PBE0-D3(BJ)//ωB97X-D3(BJ) run on gas-phase dissociation Si(OH)3(OMe) → Si(OH)3 + OCH3 (remark: not checked against measurements) finished: bond cleavage energy at 0 K = 5.00 eV
B2GP-PLYP-D3(BJ)//ωB97X-D3(BJ) run on gas-phase dissociation Si(OMe)3(StBu) → Si(OMe)3 + StBu (remark: not checked against measurements) finished: bond cleavage energy at 0 K = 4.03 eV
r²SCAN-D4//ωB97X-D3(BJ) run on OsO2 + F channel of gas-phase OsO2F dissociation (remark: not checked against measurements) finished: bond cleavage energy at 0 K = 5.16 eV
CCSD(T)//ωB97X-D3(BJ) run on the gas-phase dissociation ZnH(iPr) → Zn(iPr) + H (remark: not checked against measurements) finished: bond cleavage energy at 0 K = 3.27 eV
PBE0-D3(BJ)//ωB97X-D3(BJ) run on gas-phase dissociation Ta(NMe2)3 → Ta(NMe2)2 + NMe2 (remark: not checked against measurements) finished: bond cleavage energy at 0 K = 3.65 eV
r²SCAN-D4//ωB97X-D3(BJ) run on unimolecular gas-phase decomposition of GaCl3(NH3) to GaCl3 + NH3 (remark: not checked against measurements) finished: bond cleavage energy at 0 K = 1.32 eV
CCSD(T)//ωB97X-D3(BJ) run on SiI + F channel of gas-phase SiFI dissociation (remark: not checked against measurements) finished: bond cleavage energy at 0 K = 6.11 eV
ωB97M-V//ωB97X-D3(BJ) run on the gas-phase dissociation CF3CH2CH3 → CF3CH2 + CH3, parent molecule: 1,1,1-trifluoropropane (remark: not checked against measurements) finished: bond cleavage energy at 0 K = 4.00 eV
B2GP-PLYP-D3(BJ)//ωB97X-D3(BJ) run on GeO + I channel of gas-phase GeOI dissociation (remark: not checked against measurements) finished: bond cleavage energy at 0 K = 0.19 eV
PBE0-D3(BJ)//ωB97X-D3(BJ) run on gas-phase dissociation CoCp(CO) → CoCp + CO (remark: not checked against measurements) finished: bond cleavage energy at 0 K = 2.10 eV
PBE0-D3(BJ)//ωB97X-D3(BJ) run on gas-phase dissociation BH2(OiPr) → BH(OiPr) + H (remark: not checked against measurements) finished: bond cleavage energy at 0 K = 4.24 eV
B2GP-PLYP-D3(BJ)//ωB97X-D3(BJ) run on the gas-phase dissociation CoF(CO)2 → CoF(CO) + CO (remark: not checked against measurements; spin-contaminated) finished: bond cleavage energy at 0 K = 0.58 eV
CCSD(T)//ωB97X-D3(BJ) run on unimolecular gas-phase decomposition of HNiPr2 to CH3CHNHCH(CH3)2 + CH3, parent molecule: diisopropylamine (remark: not checked against measurements) finished: bond cleavage energy at 0 K = 3.44 eV
PBE0-D3(BJ)//ωB97X-D3(BJ) run on the gas-phase dissociation RuF(NH2) → RuF + NH2 (remark: not checked against measurements) finished: bond cleavage energy at 0 K = 3.37 eV
ωB97M-V//ωB97X-D3(BJ) run on gas-phase dissociation EtCpH → C5H5 (SMILES [C]1=CC=CC1) + C2H5, parent molecule: 1-ethylcyclopentadiene (remark: not checked against measurements) finished: bond cleavage energy at 0 K = 4.56 eV
B2GP-PLYP-D3(BJ)//ωB97X-D3(BJ) run on unimolecular gas-phase decomposition of Ni(CO)2(PF3) to Ni(CO)(PF3) + CO (remark: not checked against measurements) finished: bond cleavage energy at 0 K = 1.85 eV
B2GP-PLYP-D3(BJ)//ωB97X-D3(BJ) run on the gas-phase dissociation CuCl(CO) → CuCl + CO (remark: not checked against measurements) finished: bond cleavage energy at 0 K = 1.92 eV
B2GP-PLYP-D3(BJ)//ωB97X-D3(BJ) run on AsI2 + I channel of gas-phase AsI3 dissociation (remark: not checked against measurements) finished: bond cleavage energy at 0 K = 1.89 eV
PBE0-D3(BJ)//ωB97X-D3(BJ) run on gas-phase dissociation Zr(MeCp)(OMe) → Zr(MeCp) + OCH3 (remark: not checked against measurements; a ground state's spin is unsure) finished: bond cleavage energy at 0 K = 4.94 eV
r²SCAN-D4//ωB97X-D3(BJ) run on the gas-phase dissociation CuH(dmap) → CuH + dmap, dmap: 1-dimethylamino-2-propoxo (remark: not checked against measurements) finished: bond cleavage energy at 0 K = 2.78 eV
r²SCAN-D4//ωB97X-D3(BJ) run on gas-phase dissociation Ir(MeCp)(C4H6) → Ir(C4H6) + MeCp, ligand: butadiene (remark: not checked against measurements) finished: bond cleavage energy at 0 K = 5.19 eV
B2GP-PLYP-D3(BJ)//ωB97X-D3(BJ) run on unimolecular gas-phase decomposition of PH(CF3) to PH + CF3 (remark: not checked against measurements) finished: bond cleavage energy at 0 K = 2.75 eV
CCSD(T)//ωB97X-D3(BJ) run on CH3CF2CF2 + F channel of gas-phase CF3CF2CH3 dissociation, parent molecule: 1,1,1,2,2-pentafluoropropane (remark: not checked against measurements) finished: bond cleavage energy at 0 K = 5.41 eV
r²SCAN-D4//ωB97X-D3(BJ) run on the gas-phase dissociation GeI2 → GeI + I (remark: not checked against measurements) finished: bond cleavage energy at 0 K = 2.73 eV
PBE0-D3(BJ)//ωB97X-D3(BJ) run on gas-phase dissociation Ir(NMe2)2 → Ir(NMe2) + NMe2 (remark: not checked against measurements) finished: bond cleavage energy at 0 K = 3.37 eV
r²SCAN-D4//ωB97X-D3(BJ) run on Ta + OH dissociation channel of the isolated Ta(OH) molecule (remark: not checked against measurements; includes a large, rough spin-orbit shift; an atom's spin-orbit lowering may be too small) finished: bond cleavage energy at 0 K = 4.76 eV
ωB97M-V//ωB97X-D3(BJ) run on homolytic cleavage of the Ge–I bond in gaseous GeI (remark: not checked against measurements; an atom's spin-orbit lowering may be too small) finished: bond cleavage energy at 0 K = 2.78 eV
ωB97M-V//ωB97X-D3(BJ) run on gas-phase dissociation Hf(OEt)2 → Hf(OEt) + OEt (remark: not checked against measurements; a structure keeps a stray imaginary mode) finished: bond cleavage energy at 0 K = 5.10 eV
r²SCAN-D4//ωB97X-D3(BJ) run on HfH2(SH) + H channel of gas-phase HfH3(SH) dissociation (remark: not checked against measurements) finished: bond cleavage energy at 0 K = 3.24 eV
B2GP-PLYP-D3(BJ)//ωB97X-D3(BJ) run on the gas-phase dissociation ZnCl2(CO) → ZnCl(CO) + Cl (remark: not checked against measurements; a ligand is only loosely held, with no true bond) finished: bond cleavage energy at 0 K = 4.41 eV
r²SCAN-D4//ωB97X-D3(BJ) run on unimolecular gas-phase decomposition of Ta(SH)4 to Ta(SH)3 + SH (remark: not checked against measurements; a ground state's spin is unsure) finished: bond cleavage energy at 0 K = 3.83 eV
PBE0-D3(BJ)//ωB97X-D3(BJ) run on the gas-phase dissociation As2 → As + As, parent molecule: diarsenic (remark: not checked against measurements) finished: bond cleavage energy at 0 K = 3.72 eV